Simulation summary

We ran HSE06 on r²SCAN geometries on an In atom (bonded to 5 O; 3.17 Å from the defect) at an O vacancy holding two H (charge +2; as one H on metal and a hydroxyl; the missing O was bonded to 3 In and 1 Zn; nearest metals In at 2.2 Å, In at 2.4 Å, Zn at 2.5 Å, In at 3.1 Å and In at 3.2 Å) in In-Ga-Zn oxide (amorphous, 1:3:6 metal atomic ratio) (remark: such values missed their lab check, which had only other elements; a learned potential made the glass) and found that its quadrupole coupling C_Q of ¹¹⁵In is -140 MHz. We ran DFT-r2SCAN on an In atom (neighbours O at 2.08, 2.21, 2.24 and 2.27 Å; H at 1.79 Å; nearest metal In at 3.31 Å; 1.79 Å from the defect) at an O vacancy holding one H (charge +1; as H on metal; the missing O was bonded to 3 In and 1 Zn; nearest metals In at 2.0 Å, Zn at 2.3 Å, In at 2.4 Å, In at 2.5 Å and Zn at 2.8 Å) in In-Ga-Zn oxide (amorphous, 2:1:3 metal atomic ratio) (remark: such values missed their lab check, which had only other elements; a learned potential made the glass) and found that its quadrupole coupling C_Q of ¹¹⁵In is -414 MHz and its field-gradient asymmetry η is 0.27. When an In atom (bonded to 6 O; 2.58 Å from the defect) at an O vacancy with one H 2.1 Å away (charge -1; as H on metal; the missing O was bonded to 3 In; the metals nearest to the vacant site are In at 1.8 Å, In at 2.1 Å, In at 2.5 Å, In at 3.7 Å and In at 3.7 Å) in In-Ga-Zn oxide (amorphous, 3:1:2 metal atomic ratio) is calculated with DFT-r2SCAN (remark: such values missed their lab check, which had only other elements; a learned potential made the glass; the structure isn't a minimum in HSE06; it may ionize in a larger cell; metals trap two of the electrons, and in HSE06 such forms are almost never as stable as charge +1), the quadrupole coupling C_Q of ¹¹⁵In is -274 MHz and the field-gradient asymmetry η is 0.37. We ran DFT-r2SCAN on an In atom (bonded to 6 O; to 5 O without the defect; 2.76 Å from the defect) at interstitial H (charge -1; as a hydroxyl; nearest metals In at 2.6 Å, In at 2.8 Å, In at 2.8 Å, In at 2.8 Å and Ga at 2.8 Å) in amorphous indium-gallium oxide (2:1 In:Ga) (remark: such values missed their lab check, which had only other elements; a learned potential made the glass; metals trap two of the electrons, and in HSE06 such forms are almost never as stable as charge +1; includes a lasting rearrangement of the glass) and found that its quadrupole coupling C_Q of ¹¹⁵In is 118 MHz and its field-gradient asymmetry η is 0.37.